Simulation summary

crystal  case  method  remark  activation energy of permeability (peak of the lowest-barrier path across the glass, gas-phase reference) [eV]  diffusion barrier (highest point on the lowest-barrier path through the glass, relative to the lowest-energy site) [eV]  zero-point energy correction to the permeation barrier [eV]
densified amorphous SiO2  one Cl2 molecule, at one cell's bottleneck, in a ring of 9 Si and 9 O atoms, centred 1.81 Å from the nearest atom of the undisturbed glass, closest contact Cl to O 2.54 Å  r2SCAN+rVV10  not checked against measurements; the glass is a bond-switching model; for the intact gas, which may also react with the glass  3.25  3.02  0.05